Q: What does HSE06 on r²SCAN geometries give for an In atom (bonded to 5 O and 1 H; to 6 O without the defect; 1.92 Å from the defect) at an O vacancy holding one H (charge -1; as H on metal; the missing O was bonded to 2 In and 2 Zn; nearest metals Zn at 1.9 Å, In at 2.2 Å, In at 2.3 Å, Zn at 2.3 Å and Zn at 3.0 Å) in a-In–Ga–Zn–O with cation ratio In:Ga:Zn = 3:1:1 (remark: such values missed their lab check, which had only other elements; a learned potential made the glass; it may ionize in a larger cell; metals trap two of the electrons, and in HSE06 such forms are almost never as stable as charge +1; the sign means little, as η is near 1)?
A: The ¹¹⁵In nuclear quadrupole coupling constant (C_Q) is 144 MHz.

Task: estimate the r²SCAN result for an In atom (bonded to 5 O; 2.85 Å from the defect) at two interstitial H from a split H2 (charge 0; as one H on metal and a hydroxyl; the metals nearest to either H are In at 1.8 Å, Zn at 2.3 Å, Zn at 2.4 Å, In at 2.8 Å and In at 2.8 Å) in In-Zn-O in the amorphous phase (In:Zn at. ratio 5:1) (remark: such values missed their lab check, which had only other elements; a learned potential made the glass).
Answer: ¹¹⁵In nuclear quadrupole coupling constant (C_Q) -251 MHz and electric field gradient asymmetry parameter 0.36

Task: estimate the HSE06 on r²SCAN geometries result for an In atom (bonded to 5 O; 3.95 Å from the defect) at an O vacancy holding one H (charge +1; as H on metal; the missing O was bonded to 1 In and 2 Ga; nearest metals Ga at 1.8 Å, In at 2.2 Å, Ga at 2.5 Å, Ga at 3.4 Å and Ga at 3.8 Å) in a-In–Ga–Zn–O with cation ratio In:Ga:Zn = 2:3:1 (remark: such values missed their lab check, which had only other elements; a learned potential made the glass).
Answer: ¹¹⁵In nuclear quadrupole coupling constant (C_Q) -325 MHz

Q: What does HSE06 on r²SCAN geometries give for an In atom (neighbours O at 2.03, 2.09, 2.13, 2.29 and 2.35 Å; nearest metal In at 3.13 Å; 2.31 Å from the defect) at an O vacancy (charge +2; the missing O was bonded to 3 In; nearest metals In at 2.0 Å, In at 2.3 Å, Zn at 3.3 Å, In at 3.3 Å and In at 3.6 Å) in In-Zn-O in the amorphous phase (In:Zn at. ratio 2:1) (remark: such values missed their lab check, which had only other elements; a learned potential made the glass; the structure isn't a minimum in HSE06; includes a lasting rearrangement of the glass)?
A: The ¹¹⁵In nuclear quadrupole coupling constant (C_Q) is 443 MHz and the electric field gradient asymmetry parameter is 0.64.

Task: estimate the LAK on r²SCAN geometries result for an In atom (bonded to 6 O; 3.74 Å from the defect) at interstitial H (charge +1; as a hydroxyl; nearest metals Ga at 2.2 Å, In at 2.6 Å, In at 3.0 Å, Ga at 3.1 Å and In at 3.2 Å) in In-Ga-O in the amorphous phase (In:Ga at. ratio 3:1) (remark: such values missed their lab check, which had only other elements; a learned potential made the glass).
Answer: ¹¹⁵In nuclear quadrupole coupling constant (C_Q) 208 MHz

Q: What does r²SCAN give for an In atom (with a share of the trapped electrons; neighbours O at 2.22, 2.26, 2.28 and 2.49 Å; nearest metal Ga at 2.80 Å; 2.67 Å from the defect) at interstitial H (charge -1; as a hydroxyl; nearest metals Ga at 2.5 Å, In at 2.7 Å, In at 2.8 Å, In at 3.0 Å and In at 3.1 Å) in amorphous In-Ga oxide (In:Ga = 2:1) (remark: such values missed their lab check, which had only other elements; a learned potential made the glass; it may ionize in a larger cell; metals trap two of the electrons, and in HSE06 such forms are almost never as stable as charge +1; includes a lasting rearrangement of the glass)?
A: The ¹¹⁵In nuclear quadrupole coupling constant (C_Q) is 376 MHz and the electric field gradient asymmetry parameter is 0.61.

Q: What does HSE06 on r²SCAN geometries give for an In atom (bonded to 5 O; 2.91 Å from the defect) at an O vacancy (charge 0; the missing O was bonded to 1 In and 3 Zn; nearest metals In at 1.9 Å, Zn at 2.0 Å, Zn at 2.3 Å, Zn at 2.4 Å and In at 2.9 Å) in In-Zn-O in the amorphous phase (In:Zn at. ratio 1:1) (remark: such values missed their lab check, which had only other elements; a learned potential made the glass; it may ionize in a larger cell)?
A: The ¹¹⁵In nuclear quadrupole coupling constant (C_Q) is 310 MHz.

Q: What does r²SCAN give for an In atom (bonded to 6 O; to 5 O without the defect; 3.92 Å from the defect) at an O vacancy holding one H (charge +1; as H on metal; the missing O was bonded to 4 In; nearest metals In at 2.1 Å, In at 2.2 Å, In at 2.3 Å, In at 2.8 Å and In at 3.8 Å) in amorphous In-Ga-Zn oxide (In:Ga:Zn = 4:1:1) (remark: such values missed their lab check, which had only other elements; a learned potential made the glass)?
A: The ¹¹⁵In nuclear quadrupole coupling constant (C_Q) is 214 MHz and the electric field gradient asymmetry parameter is 0.89.